Simulation summary

rutile (TiO2), F-Mg pair (FO–MgTi), charge -1 by r2SCAN (remark: such values missed their lab check, which had only other elements) → Ti 2p EB(defective) − EB(pristine) in the initial-state picture for an atom 2.4 Å from the defect centre -0.11 eV, Ti 2p EB(defective) − EB(pristine) in the initial-state picture for an atom 2.9 Å from the defect centre -0.11 eV, Ti 2p EB(defective) − EB(pristine) in the initial-state picture for an atom 3.7 Å from the defect centre -0.20 eV